{"formula": "amorphous indium zinc oxide with an atomic In:Zn ratio of 1:3", "case": "In atom (bonded to 5 O; to 6 O without the defect; 2.69 Å from the defect) at an O vacancy holding one H (charge +1; as H on metal; the missing O was bonded to 3 In and 1 Zn; nearest metals Zn at 2.0 Å, In at 2.1 Å, In at 2.2 Å, In at 2.7 Å and Zn at 2.8 Å)", "xc": "LAK on r2SCAN geometries", "remark": "such values missed their lab check, which had only other elements; a learned potential made the glass", "C_Q(¹¹⁵In) [MHz]": 159}
{"formula": "amorphous indium gallium oxide with an atomic In:Ga ratio of 3:1", "case": "In atom (bonded to 5 O; to 6 O without the defect; 2.15 Å from the defect) at an O vacancy (charge 0; the missing O was bonded to 3 In; nearest metals In at 1.7 Å, In at 2.0 Å, In at 2.1 Å, In at 3.7 Å and In at 3.7 Å)", "xc": "r2SCAN meta-GGA", "remark": "such values missed their lab check, which had only other elements; a learned potential made the glass; the structure isn't a minimum in HSE06; it may ionize in a larger cell", "C_Q(¹¹⁵In) [MHz]": -159, "asymmetry parameter of the nuclear quadrupole interaction": 0.67}
{"formula": "amorphous InGaZnO_x (In/Ga/Zn molar ratio 3/1/2)", "case": "In atom (bonded to 5 O; 2.99 Å from the defect) at interstitial H (charge -1; as H on metal; nearest metals Ga at 1.8 Å, In at 1.8 Å, Zn at 2.9 Å, In at 3.0 Å and In at 3.3 Å)", "xc": "HSE06 on r2SCAN geometries", "remark": "such values missed their lab check, which had only other elements; a learned potential made the glass; usually not the lowest form at this charge", "C_Q(¹¹⁵In) [MHz]": -297}
{"formula": "amorphous InGaZnO_x (In/Ga/Zn molar ratio 2/1/1)", "case": "In atom (bonded to 4 O and 1 H; to 5 O without the defect; 1.95 Å from the defect) at an O vacancy holding one H (charge -1; as H on metal; the missing O was bonded to 3 In and 1 Zn; nearest metals Zn at 1.9 Å, In at 2.2 Å, In at 2.2 Å, In at 2.8 Å and Zn at 3.5 Å)", "xc": "r2SCAN meta-GGA", "remark": "such values missed their lab check, which had only other elements; a learned potential made the glass; it may ionize in a larger cell; metals trap two of the electrons, and in HSE06 such forms are almost never as stable as charge +1; the sign means little, as η is near 1", "C_Q(¹¹⁵In) [MHz]": 231, "asymmetry parameter of the nuclear quadrupole interaction": 0.97}
{"formula": "amorphous InGaZnO_x (In/Ga/Zn molar ratio 3/2/1)", "case": "In atom (bonded to 5 O; 2.87 Å from the defect) at interstitial H (charge +1; as a hydroxyl; nearest metals In at 2.5 Å, In at 2.7 Å, In at 2.7 Å, In at 2.9 Å and Ga at 2.9 Å)", "xc": "LAK on r2SCAN geometries", "remark": "such values missed their lab check, which had only other elements; a learned potential made the glass", "C_Q(¹¹⁵In) [MHz]": -277}
{"formula": "amorphous In-Ga oxide (In:Ga = 1:1)", "case": "In atom (bonded to 6 O at 2.12 to 2.39 Å), defect-free, quenched sample 2", "xc": "r2SCAN meta-GGA", "remark": "such values missed their lab check, which had only other elements; a learned potential made the glass; the sign means little, as η is near 1", "C_Q(¹¹⁵In) [MHz]": 191, "asymmetry parameter of the nuclear quadrupole interaction": 0.94}
{"formula": "amorphous In-Ga-Zn oxide (In:Ga:Zn = 2:2:1)", "case": "In atom (bonded to 6 O; 3.94 Å from the defect) at interstitial H (charge -1; as H on metal; nearest metals Zn at 1.9 Å, In at 1.9 Å, In at 2.1 Å, In at 3.2 Å and In at 3.3 Å)", "xc": "r2SCAN meta-GGA", "remark": "such values missed their lab check, which had only other elements; a learned potential made the glass; usually not the lowest form at this charge", "C_Q(¹¹⁵In) [MHz]": -103, "asymmetry parameter of the nuclear quadrupole interaction": 0.58}
{"formula": "InGaZnO4 (amorphous, quench rate = 270 K/ps)", "case": "In atom (neighbours O at 2.09, 2.10, 2.14, 2.23, 2.26 and 2.51 Å; nearest metal Ga at 2.99 Å; 2.77 Å from the defect) at interstitial H (charge +1; as a hydroxyl; nearest metals Ga at 2.3 Å, Zn at 2.5 Å, Zn at 2.7 Å, In at 2.8 Å and In at 3.5 Å)", "xc": "HSE06 on r2SCAN geometries", "remark": "such values missed their lab check, which had only other elements; a learned potential made the glass; includes a lasting rearrangement of the glass", "C_Q(¹¹⁵In) [MHz]": 300, "asymmetry parameter of the nuclear quadrupole interaction": 0.24}
{"formula": "amorphous indium zinc oxide with an atomic In:Zn ratio of 1:1", "case": "In atom (with a share of the trapped electrons; neighbours O at 2.17, 2.18, 2.19, 2.49 and 2.53 Å; nearest metal Zn at 2.98 Å; 1.95 Å from the defect) at an O vacancy (charge 0; the missing O was bonded to 2 In and 2 Zn; nearest metals Zn at 1.6 Å, In at 2.0 Å, Zn at 2.1 Å, In at 2.3 Å and Zn at 3.4 Å)", "xc": "HSE06 on r2SCAN geometries", "remark": "such values missed their lab check, which had only other elements; a learned potential made the glass; it may ionize in a larger cell", "C_Q(¹¹⁵In) [MHz]": 209, "asymmetry parameter of the nuclear quadrupole interaction": 0.24}
{"formula": "amorphous InGaZnO_x (In/Ga/Zn molar ratio 4/2/3)", "case": "In atom (bonded to 5 O at 2.07 to 2.20 Å), pristine structure from quench run 2", "xc": "r2SCAN with semicore states", "remark": "such values missed their lab check, which had only other elements; a learned potential made the glass", "C_Q(¹¹⁵In) [MHz]": -188}
{"formula": "amorphous In-Ga-Zn oxide (In:Ga:Zn = 5:1:6)", "case": "In atom (bonded to 4 O; 3.43 Å from the defect) at an O vacancy holding one H (charge -1; as H on metal; the missing O was bonded to 2 In and 2 Zn; nearest metals Zn at 1.8 Å, In at 2.0 Å, Zn at 2.3 Å, In at 2.7 Å and In at 3.7 Å)", "xc": "r2SCAN meta-GGA", "remark": "such values missed their lab check, which had only other elements; a learned potential made the glass; it may ionize in a larger cell; metals trap two of the electrons, and in HSE06 such forms are almost never as stable as charge +1; the sign means little, as η is near 1", "C_Q(¹¹⁵In) [MHz]": -226, "asymmetry parameter of the nuclear quadrupole interaction": 0.90}
{"formula": "amorphous In-Ga-Zn oxide (In:Ga:Zn = 10:1:1)", "case": "In atom (bonded to 5 O at 2.07 to 2.18 Å), defect-free, quenched sample 2", "xc": "HSE06 on r2SCAN geometries", "remark": "such values missed their lab check, which had only other elements; a learned potential made the glass", "C_Q(¹¹⁵In) [MHz]": -140}